First-principles data

compound	space group	case	method	remark	result
orthorhombic Ga2Se3	-	neutral Se interstitial (Se_i), 45-atom cell	r²SCAN	-	maximum atomic displacement in the host lattice 1.278 Å
intermetallic RhPtNiAl3	P4mm, No. 99	-	OFR2	-	density of states N(E) averaged over approximately EF ± 0.4 eV 0.397 states/eV per atom
VNaO2F2	P2_1, No. 4	Ta at the vanadium position (Ta_V), 1 in 4	PBEsol	-	substitutional energy -1.66 eV
intermetallic ScNiCu	I4mm, No. 107	-	PBEsol+DMFT	-	largest lasting magnetic moment of any d shell in the paramagnetic regime 0.102 μ_B; maximum short-time (τ = 0) d-shell moment 0.977 μ_B; quasiparticle mass enhancement factor m*/mb 1.175
keatite (SiO2)	-	B at the Si position (BSi) (site 1 of 2), 1 in 12	PBEsol	-	cell spin magnetic moment 1 μ_B; largest on-site spin moment 0.213 μ_B
intermetallic Mg5PdZn2	Fmmm, No. 69	neutral Mg vacancy (VMg) (6-fold site), 32-atom cell, from the pure elements	r2SCAN+SOC	doubtful: it includes the strain energy of another functional's geometry	formation energy E_f 0.64 eV
platinum boride (PtB)	-	(11-20)-oriented slab, about 9 Å thick, with Ag for the outermost Pt	vdW-DF2	-	density of states N(E) averaged over approximately EF ± 0.2 eV 0.199 states/eV per atom
Mn2La2O3Se2	I4/mmm, No. 139	(100) face, 4.0 Å film	WC	not the ground state; doubtful: it includes the strain energy of another functional's geometry	surface formation energy 0.79 J/m^2
intermetallic CuAl7	P1, No. 1	neutral Al vacancy (VAl) (next to 10 Al and 2 Cu), 32-atom cell, Al-rich	LDA	doubtful: it includes the strain energy of another functional's geometry	formation energy E_f 0.80 eV
MnAl5	P6322	(10-10) surface, 8.2 Å film	PBEsol	doubtful	work function 4.19 eV
Ba2CuGe3	Fmmm	neutral Ge vacancy (site 1 of 2), 24-atom cell, from the pure elements	PET-OMAD-S (machine-learned potential)	-	formation energy E_f 1.99 eV
intermetallic V4Ni5	I4/mmm, No. 139	Cu at the Ni position (Cu_Ni) (next to 8 Ni and 4 V), 1 in 15	BEEF-vdW	doubtful: it includes the strain energy of another functional's geometry	substitutional energy 0.45 eV
calcium lead bromide (CaPb2Br6)	-	neutral antisite Pb on the Br sublattice (PbBr) (next to 3 Pb) in a sheet, 27-atom cell	PBEsol	doubtful	valence band maximum below the vacuum level 5.09 eV
CdCN2	R-3m, No. 166	vanadium at the Cd position, 6.25% V	HSE06	-	a-axis lattice constant 3.551 Å; cell parameter along the c axis 14.47 Å; ⟨d⟩ from the doped site to its 6 NNs 2.241 Å; relative change in mean atomic volume -1.144 %
intermetallic CaLa4Au5	P4/mmm, No. 123	(101) face, 10.8 Å film	r²SCAN	-	work function 3.27 eV
L12 SnPd3	Pm-3m, No. 221	Cr at the Sn position (CrSn), 1 in 8	MS1	-	theoretical energy gap between occupied and unoccupied states 0.000 eV
Mo3Pd2N	P4132	(001) surface, 10.2 Å film	PBEsol	-	surface formation energy 2.95 J/m^2
scheelite-type MoBaO4	I4_1/a, No. 88	Pd at the Mo position (PdMo), 1 in 4	mTASK	-	theoretical energy gap between occupied and unoccupied states 1.560 eV
tantalum niobium vanadium oxide (Ta2NbVO10)	Amm2, No. 38	neutral vanadium interstitial, 28-atom cell, from the pure elements	HSE06	-	formation energy E_f -3.66 eV
lutetium tantalum oxide (LuTaO4)	P2/c, No. 13	Ir at the Lu position (IrLu), 1 in 4	MACE-MPA-0 (machine-learned potential)	-	substitutional energy 9.43 eV
Ga3PAs2	Pm, No. 6	neutral As vacancy (VAs) (site 1 of 4), 24-atom cell, from the pure elements	PBEsol	-	formation energy E_f 2.94 eV
intermetallic MgYSn2	I-42m, No. 121	-	r²SCAN	-	density of states N(E) averaged over approximately EF ± 0.4 eV 0.247 states/eV per atom
TiTaW2Co12	Amm2	-	PBEsol	-	density of states N(E) averaged over approximately EF ± 0.4 eV 0.962 states/eV per atom
calcium yttrium selenide (CaY2Se4)	P2/m, No. 10	As at the Se position (AsSe) (4-fold site), 1 in 16	HSE06	-	a-axis lattice constant 7.037 Å; lattice parameter b 4.157 Å; cell parameter along the c axis 7.209 Å; ⟨d⟩ from the doped site to its 4 NNs 2.891 Å; relative change in mean atomic volume 0.504 %